compound; case; theory; remark; result
Si(111) capped by a monolayer of H, one on each topmost Si; etch step (*Si)3SiH + HF(g) + H2O(g) → (*Si)3SiF + H2(g) + H2O(g) (HF replacing H, with H2O as the proton's relay), 1.15 nm² slab cell; transition-state theory on HSE06-D3(BJ)//r2SCAN+rVV10; r2SCAN+rVV10 missed its lab check on barriers; "log10 of the rate constant (s⁻¹) from the adsorbed state at 25 °C -10.1; log10 of the rate constant (s⁻¹) from the adsorbed state at 250 °C -1.3; log10 of the rate constant (s⁻¹) from the adsorbed state at 600 °C 3.2"
bare Ir(111) surface; "reaction F* + H* → HF (ligand's removal by adsorbed hydrogen; following HF → F* + H*), in-plane supercell area 1.02 nm²"; transition-state theory on rev-vdW-DF2//r2SCAN+rVV10; not checked against measurements; "common logarithm of the rate constant in s⁻¹ for going from the path's initial state over the barrier at 100 °C 6.6; common logarithm of the rate constant in s⁻¹ for going from the path's initial state over the barrier at 200 °C 8.0; common logarithm of the rate constant in s⁻¹ for going from the path's initial state over the barrier at 300 °C 8.8; common logarithm of the rate constant in s⁻¹ for going from the path's initial state over the barrier at 400 °C 9.4"
otherwise bare Ge(001)-(2×1); reaction H* + H* → H2(g) (recombinative desorption) at the two atoms of one dimer (Ge-H and Ge-H), in-plane supercell area 2.56 nm²; transition-state theory on rev-vdW-DF2//r2SCAN+rVV10; "r2SCAN+rVV10 missed its lab check on barriers; a higher saddle may lie on the way; other bonds change too; the surface rearranged as it relaxed"; "log10(k/s⁻¹) at 300 °C -0.5; log10(k/s⁻¹) at 400 °C 1.6; log10(k/s⁻¹) at 500 °C 3.2"
low-cristobalite SiO2(101) with 4.9 single silanol groups per square nanometre; reaction O-H* + SiMe3(NMe2) → O-SiMe2(NMe2)* + CH4 (first ligand exchange), in-plane supercell area 1.63 nm²; transition-state theory on ωB97M-V//r2SCAN+rVV10 with a CCSD(T) cluster correction; "r2SCAN+rVV10 missed its lab check on barriers; a higher saddle may lie on the way"; "log10 of the rate constant in s⁻¹ from the adsorbed state at 100 °C -16.8; log10 of the rate constant in s⁻¹ from the adsorbed state at 200 °C -10.6; log10 of the rate constant in s⁻¹ from the adsorbed state at 300 °C -6.6; log10 of the rate constant in s⁻¹ from the adsorbed state at 400 °C -3.8"
β-Si3N4(10-10) with 4.5 surface NH2 and 4.5 surface NH species per square nanometre; reaction N-H* + Hf(NMe2)4 → N-Hf(NMe2)3* + HNMe2 (first ligand exchange), in-plane supercell area 1.32 nm²; transition-state theory on HSE06-D3(BJ)//r2SCAN+rVV10; r2SCAN+rVV10 missed its lab check on barriers; "log10 of the rate constant in s⁻¹ from the adsorbed state at 100 °C 10.6; log10 of the rate constant in s⁻¹ from the adsorbed state at 200 °C 11.0; log10 of the rate constant in s⁻¹ from the adsorbed state at 300 °C 11.3; log10 of the rate constant in s⁻¹ from the adsorbed state at 400 °C 11.5"
clean (10-10) face of InN; "reaction Mg(C5H5)2(g) → MgC5H5* + C5H5* (dissociative adsorption; MgC5H5 goes to the N atom and C5H5 to the In atom) at two bonded surface atoms (bare In and bare N), in-plane supercell area 1.61 nm²"; transition-state theory on HSE06-D3(BJ)//r2SCAN+rVV10; "r2SCAN+rVV10 missed its lab check on barriers; a higher saddle may lie on the way; the saddle covers only a later part of the step; the saddle may be that of another motion"; "common logarithm of the rate constant in s⁻¹ for going from an intermediate over the barrier at 400 °C 6.3; common logarithm of the rate constant in s⁻¹ for going from an intermediate over the barrier at 550 °C 7.5; common logarithm of the rate constant in s⁻¹ for going from an intermediate over the barrier at 700 °C 8.4"
Mo(110) with a terrace Cl coverage of 5.4 nm⁻²; etch step *MoO2 + *Cl → MoO2Cl(g) (the Mo is an adatom, and takes Cl from the terrace), 1.12 nm² slab cell; transition-state theory on RPBE//r2SCAN+rVV10; "not checked against measurements; a lower path may exist; the products lie above the transition state"; log10 of the rate constant in reciprocal seconds for surmounting the barrier from the start of the path, at 25 °C 11.8
clean Si(001)-2×1, with its top layer of Ge; "reaction Si (second layer) + Ge (top layer) → Si (top layer) + Ge (second layer) (direct exchange between the top two layers; the two bonded atoms swap places directly, with no adatom or vacancy to help), 2.36 nm² cell"; transition-state theory on rev-vdW-DF2//r2SCAN+rVV10; not checked against measurements; "log10(k/s⁻¹) at 400 °C 3.0; log10(k/s⁻¹) at 600 °C 5.4; log10(k/s⁻¹) at 800 °C 7.0; log10(k/s⁻¹) at 1000 °C 8.0"
a-HfOF2; ligand transfer F* + AlCl(CH3)2 → CH3* + AlFCl(CH3), which hands CH3 to a top Hf atom (originally bonded to 6 F), 1.39 nm² slab cell; transition-state theory on r2SCAN+rVV10; "this method missed its lab check on barriers; a higher saddle may lie on the way; a lower path may exist; one site of one small amorphous model; the barrier may be largely the molecule's release from another site; the products lie above the transition state"; "log10 of the rate constant (s⁻¹) from the adsorbed state at 150 °C -2.5; log10 of the rate constant (s⁻¹) from the adsorbed state at 250 °C 0.2; log10 of the rate constant (s⁻¹) from the adsorbed state at 350 °C 2.1"
α-phase Al2O3(0001) surface after hydroxylation, with an areal density of bridging OH of 15.3 nm⁻²; reaction O-H* + AlCl3 → O-AlCl2* + HCl (first ligand exchange), in-plane supercell area 1.37 nm²; transition-state theory on rev-vdW-DF2//r2SCAN+rVV10; "r2SCAN+rVV10 missed its lab check on barriers; the products lie above the transition state"; "log10 of the rate constant in s⁻¹ from the adsorbed state at 100 °C 0.9; log10 of the rate constant in s⁻¹ from the adsorbed state at 200 °C 3.5; log10 of the rate constant in s⁻¹ from the adsorbed state at 300 °C 5.2; log10 of the rate constant in s⁻¹ from the adsorbed state at 400 °C 6.4"
4H-SiC(0001), with one H on each top Si atom; etch step (*C)3SiH + H2O(g) + H2O(g) → (*C)3Si(OH) + H2(g) + H2O(g) (H2O replacing H, with a second H2O as the proton's relay), 0.98 nm² cell; transition-state theory on rev-vdW-DF2//r2SCAN+rVV10; "r2SCAN+rVV10 missed its lab check on barriers; on the hexagonally stacked one of this polytype's two terraces"; "log10 of the rate constant in s⁻¹ for reaction from the adsorbed state at 25 °C -11.1; log10 of the rate constant in s⁻¹ for reaction from the adsorbed state at 250 °C -2.8; log10 of the rate constant in s⁻¹ for reaction from the adsorbed state at 600 °C 1.5"
In-substituted GaN(0001) (one In at the closest equivalent top-layer position with no bond to the reaction site, surface otherwise H-covered); reaction CH3* + H* → CH4(g) (recombinative desorption) at two neighbouring top atoms (Ga-CH3 and Ga-H), 0.75 ML H coverage, 1.05 nm² surface cell; transition-state theory on r2SCAN+rVV10; this method missed its lab check on barriers; "log10(k/s⁻¹) at 700 °C 0.0; log10(k/s⁻¹) at 900 °C 2.2; log10(k/s⁻¹) at 1100 °C 3.8"
clean TiO2-terminated (001) surface of tetragonal SrTiO3; "etch step *Ti + *OH + HCl(g) → *Ti-Cl + H2O(g) (HCl turning OH into H2O, with its Cl going to Ti; once the site has reacted with 1 HCl), 1.21 nm² slab cell"; transition-state theory on HSE06-D3(BJ)//r2SCAN+rVV10; "not checked against measurements; a barrierless path may exist; the barrier may be largely the molecule's release from another site; the products lie above the transition state"; "log10 of the rate constant (s⁻¹) from the adsorbed state at 25 °C 5.6; log10 of the rate constant (s⁻¹) from the adsorbed state at 250 °C 8.8; log10 of the rate constant (s⁻¹) from the adsorbed state at 600 °C 10.5"
Si-substituted GaN(0001) (one Si at the closest equivalent top-layer position with no bond to the reaction site, surface otherwise H-covered); reaction CH3* + H* → CH4(g) (recombinative desorption) at two neighbouring top atoms (Ga-CH3 and Ga-H), 0.75 ML H coverage, 1.05 nm² surface cell; transition-state theory on RPBE//r2SCAN+rVV10; r2SCAN+rVV10 missed its lab check on barriers; "log10(k/s⁻¹) at 700 °C 0.5; log10(k/s⁻¹) at 900 °C 2.7; log10(k/s⁻¹) at 1100 °C 4.2"
otherwise clean Si0.75Ge0.25(001)-(2×1) coherently strained to Si (−1.0% strain); reaction H* + H* → H2(g) (recombinative desorption) at neighbouring atoms of two dimers in one row (Si-H and Ge-H), in-plane supercell area 2.36 nm²; transition-state theory on r2SCAN+rVV10; "this method missed its lab check on barriers; one random arrangement of the alloy"; "log10(k/s⁻¹) at 400 °C 1.5; log10(k/s⁻¹) at 600 °C 4.2; log10(k/s⁻¹) at 800 °C 5.9; log10(k/s⁻¹) at 1000 °C 7.1"
amorphous InGaZnO4 with 6.9 OH groups per square nanometer; "reaction O-SiH2(NEt2)* + H2O → O-SiH2(OH)* + HNEt2 (co-reactant's ligand exchange; following O-H* + SiH2(NEt2)2 → O-SiH2(NEt2)* + HNEt2; the grafted Si is bonded to one O of the surface), in-plane supercell area 1.16 nm²"; transition-state theory on r2SCAN+rVV10; "this method missed its lab check on barriers; a lower path may exist; one patch of a glass that a learned potential made"; "log10 of the rate constant in s⁻¹ from the adsorbed state at 300 °C 4.9; log10 of the rate constant in s⁻¹ from the adsorbed state at 400 °C 5.8"